DFT results

Task: estimate the r2SCAN+rVV10 result for Hf2Te (C2/m).
Answer: V/N 23.0 Å³/atom

Q: What does r2SCAN meta-GGA give for Tb2Cu7Ga3 (P2/m)?
A: The V/N is 15.2 Å³/atom.